Computed values

Calculations on orthorhombic CrAlSe3 (Cmc2_1) with vdW-DF-cx yield a theoretical band gap of 0.56 eV.

Calculations on rhombohedral V2IrC (R3m) with SevenNet-0 (machine-learned potential) yield a shear modulus (Hill average) of 70.35 GPa, a Young's modulus (Hill average) of 195.7 GPa, an elastic constant C11 of 400.9 GPa, an elastic constant C12 of 255.2 GPa, an elastic constant C13 of 235.7 GPa and an elastic constant C33 of 433.8 GPa.

With DFT (r2SCAN), we obtain for the (010) surface of K2CdSbH (P21/m) (7.2 Å film) an ionization potential of 3.48 eV.

With DFT (r2SCAN), we obtain for orthorhombic NbPd5Si (Cmmm) a lattice constant a of 5.573 Å, a lattice constant b of 5.579 Å, a lattice constant c of 6.880 Å, a density of 10.14 g/cm³, a mean distance to the nearest neighbour of 2.545 Å and a mean distance from Nb to its 12 nearest neighbours of 2.795 Å.

Calculations on vacancy-ordered double perovskite cesium tellurium chloride (Fm-3m) with SCAN (remark: doubtful: it includes the strain energy of another functional's geometry) yield a formation energy of -1.58 eV/atom.

Calculations on rhombohedral In4Ga3P6As (R3m) with OFR2 yield a theoretical widest gap near the Fermi level of 0.361 eV and a theoretical gap between filled and empty levels of 0.361 eV.

With hybrid DFT (HSE06), we obtain for the (11-20) surface of FrLuS2 (R-3m) (7.9 Å film) an electron affinity of 1.61 eV.

Calculations on the P_As[0] defect in orthorhombic AlB2PAs2 (Imm2) (30-atom cell, chemical potentials of the pure elements) with SCAN+rVV10 (remark: doubtful: it includes the strain energy of another functional's geometry) yield a formation energy of -0.44 eV.

With DFT (r2SCAN), we obtain for the (010) monoclinic Sn3GeSi2 surface (Cm) (4.2 Å layer with hydrogen surface passivation) a distance between the film's outermost nuclei other than H of 2.362 Å and a shortest distance between two atoms other than H of 2.378 Å.

Calculations on Hf3Si2 (P4/mbm) with HSE12 yield a density of states within about 0.4 eV of the Fermi level of 0.449 states/eV per atom.

With AM05, we obtain for Ta3NbAs4Se4 (C2) a density of states within about 0.4 eV of the Fermi level of 0.562 states/eV per atom.

Calculations on the (100) tetragonal Rh3Pt surface (I4/mmm) (9.5 Å slab) with DFT (r2SCAN) yield a surface energy of 2.53 J/m2.

With DFT (r2SCAN), we obtain for hexagonal V2W3N5 (P-6m2) a density of states within about 0.4 eV of the Fermi level of 0.383 states/eV per atom.

Calculations on the (10-11) surface of Ta3Nb4Co6 (R-3m) (8.4 Å film) with PET-OMat-S (machine-learned potential) yield a surface energy of 2.58 J/m2.

Calculations on As substituting for Ge in Al2GeS (I-42d) (1 in 8) with DFT (PBEsol) (remark: doubtful) yield a net spin moment of the cell of 0.347 μB and a largest spin moment on one atom of 0.004 μB.

Calculations on the (110) tetragonal TaPd surface (P4/nmm) (7.0 Å slab) with r2SCAN+SOC (remark: doubtful: it includes the strain energy of another functional's geometry) yield a surface energy of 2.27 J/m2.

With DFT (LDA), we obtain for Hf3TiIn (Cmcm) (remark: doubtful: it includes the strain energy of another functional's geometry) a formation energy of -0.09 eV/atom.

Calculations on the In_Mn defect in AlB2-type manganese diboride (sublattice concentration 1/8) with PBEsol+DMFT yield a largest lasting moment of a d shell in the paramagnet of 2.571 μB and a largest instantaneous moment of a d shell of 3.022 μB.

With hybrid DFT (HSE06), we obtain for the (100) surface of Ba2CaS3 (Immm) (6.4 Å film) an ionization potential of 4.08 eV.

Calculations on the (100) orthorhombic gadolinium nickelate surface (Pnma) (5.5 Å slab) with DFT (r2SCAN) yield a largest spin moment on one atom of 6.909 μB.

Calculations on the (110) cubic TiPdCuIn surface (F-43m) (8.9 Å slab) with DFT (r2SCAN) yield a mean distance to the nearest neighbour of 2.641 Å, a distance between the film's outermost nuclei of 7.050 Å and a shortest distance between two atoms of 2.577 Å.

Calculations on the (100) orthorhombic BaDy2NiO5 surface (Immm) (7.5 Å slab) with DFT (PBEsol) yield a surface energy of 1.17 J/m2.

Calculations on the Se_I defect (site 1 of 2) in rhombohedral CsRb2YI6 (R3) (sublattice concentration 1/18) with r2SCAN+D3(BJ)-ATM yield a net spin moment of the cell of 1 μB and a largest spin moment on one atom of 0.542 μB.

Calculations on the (10-10) surface of Ca2PdAl3 (P63/mmc) (9.7 Å film) with HSE03 yield a density of states within about 0.2 eV of the Fermi level of 0.423 states/eV per atom.